Calculated properties

[PET-OMat-S (machine-learned potential)] Nb3Al5 in Pmmm: lowest zone-centre optic mode frequency (negative when imaginary) = 136.0 1/cm
[DFT (PBEsol)] PbSnSeTe in R3m, -2.4% (0001) biaxial strain: lowest zone-centre optic mode frequency (negative when imaginary) = 37.42 1/cm
[PET-OMat-S (machine-learned potential)] Li4VO4 in I-4: lowest zone-centre optic mode frequency (negative when imaginary) = 188.2 1/cm
[PET-OMAD-S (machine-learned potential)] Bi3Sb in R3m: lowest zone-centre optic mode frequency (negative when imaginary) = 49.36 1/cm
[DFT (PBE)] Sb2S3, 2D sheet: lowest zone-centre optic mode frequency (negative when imaginary) = 49.65 1/cm
[DFT (LDA)] ordered Sn0.25Si0.75 in P-4m2, +3% (001) biaxial strain: lowest zone-centre optic mode frequency (negative when imaginary) = 96.21 1/cm
[DFT (PBEsol)] CaPd2P2 in I4/mmm, +3% (001) biaxial strain: lowest zone-centre optic mode frequency (negative when imaginary) = 82.72 1/cm
[DFT (r2SCAN)] SrPtSb in P-6m2, on the lattice of BaPtSb: lowest zone-centre optic mode frequency (negative when imaginary) = 45.33 1/cm